Computed values

1. bare CoSi2(111), ending in a Si-Co-Si trilayer, Co atom (bonded to 7 C, and to Si of the surface) of intact adsorbed CoCp(CO)2, coverage 0.91 per nm²: r2SCAN+rVV10 (remark: partly dissociated, with a bond stretched by over 18%) minimum Co–C bond length 1.73 Å, longest Co–C bond 2.14 Å, Co(adsorbate)-Si(surface) bond distance 2.34 Å, height relative to the topmost heavy atom of the surface before adsorption 2.2 Å
2. InP (F-43m), under a constant hydrostatic pressure of 8 GPa, in tension along [100], other stresses relaxed, stress and strain counted from the hydrostatic state: r2SCAN true stress at 15% elongation 12.2 GPa, true stress at 17.5% elongation 14.7 GPa
3. magnesium- and hafnium-codoped wurtzite GaN, with 16.7% and 16.7% of cation sites occupied, respectively, stress-free, one quasi-random Ga32Mg8Hf8N48 cell, single domain: r2SCAN (remark: the same calculation in r2SCAN+rVV10 missed its lab check) piezoelectric strain coefficient d33 9.2 pm/V, piezoelectric strain coefficient d31 -3.6 pm/V, piezoelectric strain coefficient d15 -3.1 pm/V, substrate-clamped piezoelectric response d33,f along c 6.10 pm/V
4. AlF on Ru(0001): r2SCAN+rVV10//rev-vdW-DF2 (remark: the same calculation in rev-vdW-DF2 missed its lab check on binding energies) ΔG of adsorption at 200 °C and a pressure of 10 Pa, harmonic adsorbate model -2.27 eV, ΔG of adsorption at 300 °C and a pressure of 10 Pa, harmonic adsorbate model -2.04 eV, ΔG of adsorption at 400 °C and a pressure of 10 Pa, harmonic adsorbate model -1.82 eV
5. GaSb, substitutional carbon impurity at the gallium site, charge +1: PBEsol (remark: the host's gap nearly or wholly closes in this functional; sensitive to a small gap between the defect's levels) on-site IFC of C (isotropic) 8.8 eV/Å²
6. low-density amorphous InGaZnO₄ (5.53 g/cm³), O atom (bonded to 1 In, 1 Ga and 2 Zn; 2.81 Å from the defect) at interstitial H (charge -1; as H on metal; nearest metals Zn at 1.6 Å, Zn at 1.7 Å, Zn at 2.5 Å, Zn at 2.9 Å and Zn at 3.1 Å): r2SCAN (remark: such values missed their lab check; a learned potential made the glass; usually not the lowest form at this charge; includes a lasting rearrangement of the glass) ¹⁷O QCC (C_Q) 3.72 MHz, quadrupolar asymmetry parameter ηQ 0.67
7. H interstitial in a TiN(001)/monoclinic ZrO₂(010)/TiN(001) stack containing 5.5 additional O per nm², 3.3 Å inside the electrode from interface 1, 9.2×10¹³ per cm²: PBEsol (remark: one site in one model; only metastable here; only its sign was checked against measurements) change in n-type Schottky barrier height, ΔSBH_n (positive with rising EWF) 0.01 eV
8. electron-impact fragmentation of SnFCl₂ gas into the cation SnCl₂⁺ and the atomic anion F⁻: B2GP-PLYP-D3(BJ)//ωB97X-D3(BJ) (remark: not checked against measurements) thermochemical threshold at 0 K 9.39 eV
9. bare (110)-oriented surface of rutile-structured SnO₂, surface Sn atom (bonded to 5 O, and to Cl of the adsorbate; 1.3 Å below the adsorbate-free surface's top heavy atom) beside the adsorbed product of the step HfCl4 → HfCl3* + Cl*, coverage 0.78 per nm²: PBEsol ΔSCF on r2SCAN+rVV10 geometries (remark: its lab check passed, but had no case like this; the product may have lower forms) tin 3d5/2 core-electron binding energy shift (ΔCEBE) from the same level in the substrate 0.20 eV
10. Al₂O₃ on the As-terminated (001) face of In₀.₅Ga₀.₅As, added O atom (bonded to 1 H at 0.99 Å, 1 Ga at 1.95 Å and 1 In at 2.25 Å; 4.9 Å into the In0.5Ga0.5As from the interface) at O on As's site with added H (charge 0; 4.4 Å into the In0.5Ga0.5As from the interface) in a stack: HSE06 ΔSCF (remark: atoms' shifts narrowly missed their lab check; one small model of the interface; the alloy is an ordered stand-in; includes this model's interface dipole) O 1s core-level shift with respect to the mean binding energy in the interior of a-Al₂O₃ without the defect -1.52 eV
11. Pt2CdZn (P4/mmm), (100) top surface, current in that plane and perpendicular to [010], single crystal with fully diffuse surfaces: r2SCAN + a Boltzmann size-effect model (remark: not checked against measurements; its bulk resistivity comes from a calculation that missed its lab check) electrical resistivity at T = 295 K for a square cross-section interconnect line with 5 nm width 22.8 μΩ cm, electrical resistivity at T = 295 K for a square cross-section interconnect line with 10 nm width 12.8 μΩ cm, electrical resistivity at T = 295 K for a square cross-section interconnect line with 20 nm width 7.73 μΩ cm
12. non-crystalline In-Zn oxide of metal composition In:Zn = 1:2, O atom (bonded to 1 In and 3 Zn; 3.18 Å from the defect) at an O vacancy holding two H (charge +2; as one H on metal and a hydroxyl; the missing O was bonded to 2 In and 2 Zn; nearest metals Zn at 1.9 Å, In at 2.0 Å, In at 2.3 Å, Zn at 3.0 Å and Zn at 3.5 Å): r2SCAN (remark: not checked against measurements; a learned potential made the glass; without the cell's charged background, about 0.2 eV higher per unit of positive charge; with the core hole its sign may differ) O 1s BE shift (initial state only) vs. mean O BE of the defect-free film 0.62 eV, initial-state contribution to the O 1s binding energy shift, referenced to the same atom with no defect present 0.08 eV
13. bare Ir(111) surface, intact adsorbed N2O, coverage 0.98 per nm²: r2SCAN on r2SCAN+rVV10 geometries (remark: at best metastable, as a reacted form is lower) WF after adsorption 5.92 eV
14. beta-Ga₂O₃, gallium self-interstitial, net spin 0 μB at charge +3 and 1 μB at charge +2: DD-r2SCAN (remark: one charge is never the lowest (negative U); such values missed their lab check) vertical photoionization energy for electron emission from charge state +2 2.92 eV
15. orthorhombic WP, r2SCAN structure, axes b < a < c: r2SCAN + Boltzmann transport with a constant relaxation time (remark: this method missed its lab check on Hall coefficients for a constant mean free path; so anisotropic that a polycrystal's value can lie far from the mean) ordinary Hall coefficient for B ∥ a and ωcτ ≪ 1 at 295 K (RH < 0 for electrons) -0.816 ×10⁻¹⁰ m³/C, normal Hall coefficient at 295 K (low field along b, negative for n-type conduction) -5.35 ×10⁻¹⁰ m³/C, RH (ordinary, B → 0, B ∥ c, T = 295 K, negative if electron-like) 2.78 ×10⁻¹⁰ m³/C, direction-averaged ordinary low-field Hall coefficient RH at 295 K (negative for electrons) -1.13 ×10⁻¹⁰ m³/C
16. ZrO₂ (Pca2₁), stress-free, uniform polarization reversal with oxygen crossing the cation planes, through Pbcm: r2SCAN+rVV10 VTS per cation 33.02 Å³, theoretical bandgap energy (at the transition state) 4.50 eV